First-principles data

Ag2Fe4Pt3 (space group C2/m) | SevenNet-0 (machine-learned potential) | formation energy from the elements: 0.05 eV per atom
BeMgTe4Zn2 (space group P3m1) | AM05 | formation energy from the elements: -0.43 eV per atom
C10H10Au2Cl2N2O2 (space group P-1) | r2SCAN+rVV10 | formation energy from the elements: -0.18 eV per atom
Mo4SeTe7 (space group P3m1) | rSCAN (remark: doubtful: it includes the strain energy of another functional's geometry) | formation energy from the elements: -0.35 eV per atom
CoMn6Ni (space group P-6m2) | PBEsol | formation energy from the elements: -0.02 eV per atom
C2H5F6N2As (space group P2_1/c) | r2SCAN+D4 | formation energy from the elements: -1.21 eV per atom
Mn2Sn2Yb (space group I4/mmm) | MS-B86bl (remark: not the ground state; doubtful) | formation energy from the elements: -0.25 eV per atom
Al4SbSe3 (space group I4/mmm) | mBEEF (remark: doubtful: it includes the strain energy of another functional's geometry) | formation energy from the elements: -0.30 eV per atom
Sc8Si (space group I4/mmm) | mBEEF | formation energy from the elements: -0.07 eV per atom
AgAuNiIn (space group P3m1) | r2SCAN | formation energy from the elements: 0.12 eV per atom
Cd3MgS2Se2 (space group R-3m) | r2SCAN (remark: doubtful: it includes the strain energy of another functional's geometry) | formation energy from the elements: -0.87 eV per atom
CO2 (space group Pbcn) | r2SCAN+D3(BJ)-ATM | formation energy from the elements: -1.40 eV per atom
CdPb4Se2Te3 (space group R3m) | r2SCAN | formation energy from the elements: -0.41 eV per atom
fluorite-type SiO2 (space group Fm-3m) | TM (remark: doubtful: it includes the strain energy of another functional's geometry) | formation energy from the elements: -1.72 eV per atom [expt.: SiO2 (α quartz, P3121): formation enthalpy -911 kJ/mol (298.15 K)]
Hf3ZrIn2C2 (space group P-6m2) | r2SCAN | formation energy from the elements: -0.87 eV per atom
BrClIn2O8Sb4 (space group I4/mmm) | r2SCAN | formation energy from the elements: -1.52 eV per atom
Cd7S5Se2 (space group C2/m) | mBEEF (remark: doubtful: it includes the strain energy of another functional's geometry) | formation energy from the elements: -0.54 eV per atom
GaIn5P6 (space group P3m1) | PBEsol | formation energy from the elements: -0.21 eV per atom
Cu3Hf4 (space group I4/mmm) | r2SCAN | formation energy from the elements: -0.15 eV per atom
CoMn2Ru5 (space group P3m1) | PBEsol | formation energy from the elements: 0.05 eV per atom
AsLu4PSb2 (space group P2/m) | vdW-DF-C09 (remark: doubtful: it includes the strain energy of another functional's geometry) | formation energy from the elements: -1.28 eV per atom
HfO6SnSr2 (space group C2/m) | r2SCAN | formation energy from the elements: -3.14 eV per atom
Mg2PbSe2Te (space group Cmc2_1) | r2SCAN | formation energy from the elements: -1.05 eV per atom
KPbF3 (space group Pm-3m) | PBEsol | formation energy from the elements: -2.39 eV per atom
Ni2C (space group P42/mnm) | RPA@r2SCAN | formation energy from the elements: 0.25 eV per atom
CsScSe2 (space group C2/c) | PBEsol | formation energy from the elements: -1.47 eV per atom
C2N2Te3 (space group Pnma) | r2SCAN+D3(BJ) | formation energy from the elements: 0.49 eV per atom
Al3Ni2 (space group I4/mmm) | SCAN+rVV10 | formation energy from the elements: -0.62 eV per atom [expt.: Al3Ni2 (P-3m1): formation enthalpy -282.42 kJ/mol, or -0.58542 eV/atom (298 K)]
MnGeS4 (space group C2/m) | HSE06 (remark: doubtful: it includes the strain energy of another functional's geometry) | formation energy from the elements: -0.39 eV per atom
stillwellite-type SrBPO5 (space group P3221) | PBEsol | formation energy from the elements: -2.74 eV per atom
Hf4N4Ta (space group I4/m) | PBEsol | formation energy from the elements: -1.63 eV per atom
GeS2SiY4 (space group Cmmm) | PET-MAD-S 1.6 (machine-learned potential) | formation energy from the elements: -1.66 eV per atom